DFT results

r2SCAN meta-GGA run on As2 Pd1 Pt2 in R3̄m, on the lattice of PdPt2Sb2 finished: lowest zone-center optical phonon frequency (negative if imaginary) = -62.25 1/cm
PET-OMAD-S (machine-learned potential) run on Au2 La1 P2 Sr1 in P3̄m1, -3.6% uniaxial strain along [11-20] finished: lowest zone-center optical phonon frequency (negative if imaginary) = 62.60 1/cm
HSE12s run on Sb1 Sc3 Se2 in Immm, at 0.5 GPa finished: lowest zone-center optical phonon frequency (negative if imaginary) = 72.91 1/cm
PET-OMAD-S (machine-learned potential) run on Al1 As1 P2 Sb2 in P3̄m1 finished: formation energy per atom = -0.03 eV per atom